Computed values

Q: What does r2SCAN+rVV10 give for one O2 molecule on defect-free suspended single-layer InSe (at the transition state for passing through) (remark: the gas bonds to the opening on its way, and may stay there; the molecule can also react with the sheet)?
A: The pore dilation, mean in-plane movement of the nearest In atoms away from the guest is 0.04 Å, the pore dilation, mean in-plane movement of the nearest Se atoms away from the guest is 0.38 Å, the largest atomic shift in the 2D host lattice is 0.40 Å, the energy penalty for distortion of the host sheet is 0.93 eV and the net spin magnetic moment μ_s is 2 Bohr magnetons.

Task: estimate the r2SCAN+rVV10 result for one Ar atom on free-standing graphene with an O-substituted divacancy (4 rim atoms replaced) (at the transition state for passing through).
Answer: pore dilation, mean in-plane movement of the nearest C atoms away from the guest 0.05 Å